Calculations on a surface Cu atom (bonded to O; 3.0 Å below the adsorbate-free surface's top heavy atom; one of 3 alike) beside reacted GaEt3 (split into C4H10Ga (on O) and C2H5CuO (with CuO from the slab, with no bond to the surface)) on bare, unpassivated (111) Cu₂O (coverage 0.81 per nm²) with PBEsol ΔSCF on r²SCAN+rVV10 geometries (remark: its lab check passed, but had no case like this; another termination may be more stable; the surface is metastable, as it has a lower form; includes a rearrangement of the slab; other products may be lower; less sure for a transition metal in a compound) yield a ΔEB(Cu 2p3/2) relative to the substrate line of -0.06 eV.